Simulation summary

tetragonal Mn-Au-Mg compound MnAu4Mg3 [I4/mmm] / r2SCAN / net magnetic moment 0.54 μB/atom
monoclinic Pd-Ag-Au compound Pd8AgAu [P2/m], in the Cu8AgAu lattice / vdW-DF3-opt1 / density of states within about 0.2 eV of the Fermi level 1.434 states/eV per atom
orthorhombic B3N2Sb [Fmm2] / HSE06+D3(BJ) / calculated band gap 0.00 eV
tetragonal UFe5Si3 (uranium iron silicide) [P4/mmm] / PET-OMat-S (machine-learned potential) / formation energy -0.44 eV/atom
tetragonal Fe-Pd-Au compound Fe2Pd3Au [P4/mmm], antiferromagnetic order between adjacent (110) planes / r2SCAN / density of states within about 0.4 eV of the Fermi level 0.859 states/eV per atom / largest spin moment on one atom 3.268 μB
trigonal ordered Sn0.375Ge0.25Si0.375 [P3m1] / r2SCAN / formation energy 0.18 eV/atom
tetragonal Mg-Pt-Zn-In compound Mg2Pt2ZnIn [P-4m2] / WC / density of states within about 0.2 eV of the Fermi level 0.411 states/eV per atom
trigonal In2Al4As3P3 [P3m1] / HSE06 / mean electron effective mass 0.34 m_e
trigonal LaTiAl2O6 (lanthanum titanium aluminum oxide) [P-3m1] / MACE-MPA-0 (machine-learned potential) / shear modulus (Hill average) 55.73 GPa / Young's modulus (Hill average) 149.1 GPa / elastic constant C11 184.4 GPa / elastic constant C12 114.0 GPa / elastic constant C13 144.5 GPa / elastic constant C33 242.0 GPa
MgY2Zn2Cd2 [P-1], P-1 order with 43% unlike pairs / r2SCAN / density of states within about 0.4 eV of the Fermi level 0.562 states/eV per atom / energy relative to the C2/m order 18.35 meV/atom
monoclinic Fe-Pt-Ni compound Fe4PtNi3 [C2/m] / WC / net magnetic moment 1.62 μB/atom
Ba3ScCo2O9 [P-3m1] / HSE06 / calculated band gap 0.00 eV